Computed values

calcium indium aluminum sulfide CaInAlS₄ (Cmcm, orthorhombic) / DFT-LDA / calculated energy gap: 1.27 eV
AcSBr (P4/nmm, tetragonal), -2.4% [001] uniaxial strain / vdW-DF2 / calculated energy gap: 3.13 eV
Zr₂NaSbTe₂ (R3̄m, rhombohedral) / MACE-MPA-0 (machine-learned potential) / K0: 41 GPa
lanthanum nickel oxide LaNiO₂ (P4/mmm, tetragonal) / LDA+U (remark: doubtful; without LO-TO splitting) / ω_max(Γ): 572 cm⁻¹
sodium lead mercury chloride Na₂PbHgCl₆ (R3, rhombohedral), under uniaxial strain of +1.5% in the [11̄00] direction, other dimensions fixed / MACE-MPA-0 (machine-learned potential) / E_strain: 0.624 meV/atom / σ (uniaxial, tension positive): 0.466 GPa
Sn₂Li₂BrCl₅ (P1, triclinic) / r2SCAN meta-GGA / formation energy from the elements: -1.47 eV per atom
Sc-Au-Ag compound ScAuAg (I4mm, tetragonal) / DFT (PBEsol) / ρ × λ (directional average): 16.12 10⁻¹⁶ Ω m² / ab-plane ρ × λ: 15.62 10⁻¹⁶ Ω m² / c-axis resistivity–mean free path product: 17.22 10⁻¹⁶ Ω m² / Poisson's ratio (Voigt–Reuss–Hill average): 0.324
Pd-Zn compound Pd₇Zn (I4/mmm, tetragonal) / PET-OMAD-S (machine-learned potential) / K0: 185 GPa
hafnium zirconium boride HfZr₂B₆ (P6/mmm, hexagonal) / r2SCAN meta-GGA / average DOS within approximately ±0.2 eV of the Fermi level: 0.095 states/eV per atom
Mg2CdBN3 (P63/mmc) / SevenNet-0 (machine-learned potential) / K0: 87 GPa
calcium niobium vanadium oxide Ca₃NbVO₈ (Cm, monoclinic) / DFT (PBEsol) / hole effective mass (harmonic mean over directions): 2.425 m₀ / maximum phonon frequency at Γ (simulation cell): 900.9 cm⁻¹
potassium silver gold oxide K₆AgAuO₂ (P6̄m2, hexagonal) / DFT (PBEsol) (remark: doubtful) / mean electronic dielectric constant ε∞: 5.095 / n∞ (orientational average): 2.257